Computed values

DFT-PBE gives Er3Mn11C4 in Cmmm an E_f of -0.08 eV per atom. DFT (LDA) predicts that CoIr3Ni2Si3 in P3m1 (remark: doubtful: it includes the strain energy of another functional's geometry) has an E_f of -0.21 eV per atom.